Simulation summary

monoclinic Sn₂PtS₆ (space group C2/m), Cl(S) (next to 1 Pt and 2 Sn), 1-in-18 replacement by rev-vdW-DF2 => energy of substitution 0.15 eV
orthorhombic Ga₃Al₂AsNP₃ (space group C222₁) by PET-OMAD-S (machine-learned potential) => Voigt–Reuss–Hill shear modulus 43.88 GPa, Young's modulus (Voigt–Reuss–Hill average) 113.2 GPa, highest zone-center phonon frequency of the computed cell 588.8 1/cm, Ga₃Al₂N₂P₃–Ga₃Al₂As₂P₃ mixing energy (I4̄m2 endmembers as reference) -21.60 meV/atom, polycrystalline Poisson's ratio ν (Hill average) 0.290, Vickers hardness (empirical model) 6.626 GPa
Sr3Cu2Ga7 (space group C2/m) by GGA-PBEsol => formation energy per atom -0.38 eV per atom
triclinic ordered BaSe₁.₅S₀.₅ (space group P1) by optPBE-vdW (remark: doubtful: differences from other cells or methods may come from unequal k-meshes, smearings or other settings) => theoretical max. energy gap near E_F 0.879 eV, theoretical energy gap between occupied and unoccupied states 0.879 eV